Bi$_{2}$Ba$_{6}$Te$_{3}$O$_{18}$ [Immm, #71], (001)-oriented surface, terminated by 2 O over BiTeO$_{2}$, from the bulk band edges; DFT (r2SCAN); ionization energy 6.1 eV
La$_{2}$Ba$_{2}$Se$_{5}$ [Cmce, #64], (001)-oriented surface, terminated by a half-occupied layer of Ba$_{2}$Se over LaSe$_{2}$, from the bulk band edges; hybrid DFT (HSE06); ionization energy 4.5 eV
ordered Ba$_{0.5}$Ca$_{0.5}$As [P$\bar{6}$m2, #187], (10$\bar{1}$0)-oriented surface, terminated by Ba over 2 As, from the bulk band edges; hybrid DFT (HSE06); ionization energy 2.0 eV
tavorite-type FeSO$_{4}$F [C2/c, #15], (11$\bar{1}$)-oriented surface, terminated by O over S, O and 2 O, from the bulk band edges; hybrid DFT (HSE06); ionization energy 11.2 eV
C$_{5}$H$_{9}$Cl$_{5}$MoNO$_{2}$ [P2$_{1}$, #4], (001)-oriented surface, terminated by Cl (out of HCl) over H (out of HCl) and C, from the bulk band edges; r2SCAN+rVV10; ionization energy 5.6 eV
CoCa$_{5}$O$_{6}$ [C2/m, #12], (111)-oriented surface, terminated by Ca$_{2}$O$_{2}$ over CaCoO$_{2}$, from the bulk band edges; r2SCAN+U; ionization energy 4.1 eV
GaInAg$_{2}$Te$_{2}$Se$_{2}$ [C2, #5], (110)-oriented surface, terminated by Ag over Te, from the bulk band edges; r2SCAN+rVV10; ionization energy 5.3 eV
TaYO$_{4}$ [P2$_{1}$/c, #14], (001)-oriented surface, terminated by O over O and YTa, from the bulk band edges; DFT (r2SCAN); ionization energy 6.6 eV
C30H26Cu3N4O10 [P-1], (11-1) surface, ending in H (out of C2H2) over COH3 (out of C2O3H4), H, CO2H (out of C2O3H4), 2 C, O, CuH, H, C2H (out of C2H2) and C3NH, from the bulk band edges; r2SCAN+rVV10; ionization energy 4.8 eV
La$_{3}$Si$_{6}$N$_{11}$ [P4bm, #100], (111)-oriented surface, terminated by 2 N over 2 Si, from the bulk band edges; DFT (r2SCAN); ionization energy 5.8 eV
BeCu$_{2}$SiSe$_{4}$ [I$\bar{4}$2m, #121], (101)-oriented surface, terminated by a half-occupied layer of Be over Se, from the bulk band edges; DFT (r2SCAN); ionization energy 5.2 eV
Cu$_{3}$Tb$_{3}$Sb$_{4}$ [I$\bar{4}$3d, #220], (110)-oriented surface, terminated by a half-occupied layer of Sb over TbCu, from the bulk band edges; hybrid DFT (HSE06) (remark: 4f levels left out); ionization energy 4.9 eV
fluoro-tremolite Mg$_{5}$Ca$_{2}$Si$_{8}$O$_{22}$F$_{2}$, (010)-oriented surface, terminated by a half-occupied layer of O over Ca, from the bulk band edges; hybrid DFT (HSE06); ionization energy 8.6 eV
rock-salt CaS [Fm-3m], (210) surface, ending in half a plane of CaS over CaS, from the bulk band edges; hybrid DFT (HSE06); ionization energy 5.5 eV
Ti2Pt2GaSb [I-42d], (112) surface, ending in GaSb over 2 Pt, from the bulk band edges; hybrid DFT (HSE06); ionization energy 5.2 eV
Cs3Sb2(NO3)3F6 [C2/c], (100) surface, ending in O over O and CsNF, from the bulk band edges; hybrid DFT (HSE06); ionization energy 7.0 eV
Mo$_{2}$GdKO$_{8}$ [P$\bar{1}$, #2], (01$\bar{1}$)-oriented surface, terminated by O over O and 2 O, from the bulk band edges; hybrid DFT (HSE06); ionization energy 8.7 eV
ScLiS$_{2}$ [R$\bar{3}$m, #166], (10$\bar{1}$4)-oriented surface, terminated by ScLiS2 over ScLiS2, from the bulk band edges; hybrid DFT (HSE06); ionization energy 6.0 eV
SnZnSbP [Cc, #9], (110)-oriented surface, terminated by a half-occupied layer of Sb over Zn, from the bulk band edges; hybrid DFT (HSE06); ionization energy 4.7 eV
BaVO$_{6}$As [P2$_{1}$/c, #14], (011)-oriented surface, terminated by O over O and BaAs, from the bulk band edges; hybrid DFT (HSE06); ionization energy 8.3 eV
CuGd$_{2}$RbS$_{4}$ [Cmcm, #63], (001)-oriented surface, terminated by S over Gd, from the bulk band edges; DFT (r2SCAN); ionization energy 5.1 eV
TaLaBa$_{2}$O$_{6}$ [P2$_{1}$/c, #14], (001)-oriented surface, terminated by 2 O over LaTa, from the bulk band edges; DFT (r2SCAN); ionization energy 5.3 eV
CaTaO2N [Pmc21], (010) surface, ending in 2 O over O, from the bulk band edges; hybrid DFT (HSE06); ionization energy 5.6 eV
LaAu3F12 [R-3c], (10-14) surface, ending in F (out of AuF2) over F, AuF (out of AuF2) and F, from the bulk band edges; DFT (r2SCAN); ionization energy 8.6 eV